Simulation summary

NiPdPtTi (space group I-4m2, No. 119) | r²SCAN | absolute value of the spin moment μS at the Ni site (SOC included) 0.26 Bohr magnetons | total spin moment (SOC included) 0.20 μB per formula unit
Cl₅KMgZn (space group C2/c, No. 15) | r2SCAN+rVV10 | mh* at 9° from [101] 1.9 m_e | m*h,b 7.2 m_e | mh* at 13° from [10−1] 10 m_e
BiDyO₆Sr₂ (space group R-3, No. 148) | HSE06 (remark: 4f levels left out) | theoretical VBM–CBM gap 3.88 eV
FeSi₂Y (space group P2₁/m, No. 11) | r²SCAN | per-atom electron population of the occupied Y(4d) states 2.3 | occupied Y 4d band centre relative to EF -2.83 eV | per-atom electron population of the occupied Fe(3d) states 7.1 | occupied Fe 3d band centre relative to EF -1.79 eV | per-atom electron population of the occupied Si(3p) states 2.9 | occupied Si 3p band centre relative to EF -3.68 eV
ReSe₄Tc₂ (space group P1, No. 1) | r²SCAN | average Bader charge of Re 0.71 e | average Bader charge of Tc 0.63 e | average Bader charge of Se -0.49 e
Br₅CsPbRb₂ (space group Immm, No. 71) | r2SCAN+rVV10 | principal EFG component Vzz at the Cs site 2.69 ×10²¹ V/m² | Cs-site field-gradient asymmetry parameter 0.94 | absolute value of the nuclear quadrupole coupling constant of cesium 0.223 MHz | highest Cs NQR frequency 0.043 MHz | principal EFG component Vzz at the Rb site -2.76 ×10²¹ V/m² | Rb-site field-gradient asymmetry parameter 0.15
BaCu₁₃ (space group Fm-3c, No. 226) | r²SCAN | imaginary part of the dielectric constant due to interband transitions at 0.5 eV 104 | imaginary part of the dielectric constant due to interband transitions at 0.75 eV 49 | imaginary part of the dielectric constant due to interband transitions at 1 eV 31 | imaginary part of the dielectric constant due to interband transitions at 1.25 eV 16 | imaginary part of the dielectric constant due to interband transitions at 1.5 eV 12 | imaginary part of the dielectric constant due to interband transitions at 2 eV 13
F₉K₄O₄PTi₂ (space group P2₁/c, No. 14) | r2SCAN shifted to the HSE06 gap | zero-frequency electronic refractive index 1.55 | high-frequency dielectric constant 2.41 | n at 589 nm 1.57 | birefringence Δn at long wavelengths 0.030 | birefringence at a wavelength of 589 nm 0.036 | Abbe no. 41
Li2UF6 (space group P-31m) | r2SCAN+U | spacing between the uppermost valence band and the next one of like spin 0.07 eV
V2Rh6Pt (space group C2/m) | r²SCAN | V-3d N(EF) per eV per V atom 1.22 | Rh-4d N(EF) per eV per Rh atom 0.94 | Pt-5d N(EF) per eV per Pt atom 0.90
In₂MgPt₂ (space group Pmmn, No. 59) | r²SCAN | C44 42.9 GPa | C55 49.3 GPa | C66 5.6 GPa
Cs2AcCo2O6 (space group R-3m) | r2SCAN+U | formation enthalpy -1.78 eV per atom